Computed values

Compound; Space group; Method; Result; lab value
tetragonal lithium lutetium fluoride; -; r²SCAN; "D_calc 6.24 g cm⁻³; energy above the lowest-energy combination of other phases -23 meV per atom; cohesive energy (E_coh) 5.58 eV/atom"; density = 6.186 g/cm³ (scheelite, 300 K)
Hg(NH2)Cl; Pmma; vdW-DF3-opt2; "D_calc 5.55 g cm⁻³; energy above the lowest-energy combination of other phases 130 meV per atom"; Hg(NH2)Cl (phase not stated): density = 5.38 g/cm³ (298 K)
Tl4SiS4; P2_1/c; r2SCAN+rVV10; "D_calc 6.70 g cm⁻³; cohesive energy (E_coh) 3.58 eV/atom"; Tl4SiS4 (monoclinic): density = 6.59 g/cm³ (calculated from lattice parameters, X-ray)
Y3SbTe3; Pm-3m; r2SCAN+rVV10; "D_calc 5.57 g cm⁻³; cohesive energy (E_coh) 4.85 eV/atom; density of states at the Fermi level 0.054 per eV per atom"; -
PdPtSn2Se2; P2_1; r2SCAN+rVV10; "D_calc 9.28 g cm⁻³; energy above the lowest-energy combination of other phases -9 meV per atom; cohesive energy (E_coh) 4.42 eV/atom"; -
LiNiZn2; Fm-3m; r²SCAN; "D_calc 6.70 g cm⁻³; energy above the lowest-energy combination of other phases 2 meV per atom; cohesive energy (E_coh) 2.52 eV/atom; density of states at the Fermi level 0.37 per eV per atom"; -
RbTeO2F; P2_1/m; r²SCAN; "D_calc 4.04 g cm⁻³; energy above the lowest-energy combination of other phases 96 meV per atom; cohesive energy (E_coh) 3.64 eV/atom"; -
LuMoN3; Pna2_1; r2SCAN+rVV10; "D_calc 8.93 g cm⁻³; energy above the lowest-energy combination of other phases 50 meV per atom; cohesive energy (E_coh) 6.11 eV/atom"; -